Within r2SCAN+D3(BJ), V substituting for Hf (site 1 of 3) in Hf3SnO8 [P2] (1 in 6) is found to have a total spin moment ms of the cell of 1 μB and a largest single-site spin moment (m_max) of 0.840 μB. The Tl(Si) defect in hexagonal WSi2 (substituted fraction x = 1/18) was studied in MACE-MPA-0 (machine-learned potential), where its substitution energy E_sub equals 4.4 eV.